DFT results

Sb4Se3 in Pnma, at a pressure of 0.5 GPa; HSE06+D3(BJ); theoretical electronic band gap: 1.70 eV